First-principles data

Task: estimate the r2SCAN+rVV10 result for a surface Rh atom (bonded to 9 Rh, and to Pt of the adsorbate; level with the adsorbate-free surface's top heavy atom; one of 2 alike) beside intact adsorbed Pt(MeCp)Me3 on clean Rh(111) (adsorbed at an areal density of 1.01/nm²) (remark: partly dissociated, with a bond stretched by over 18%).
Answer: minimum bond distance r_min(Rh–Rh) 2.65 Å, upper end of the Rh–Rh bond-length range 2.72 Å and bond length between surface Rh and adsorbate Pt 2.86 Å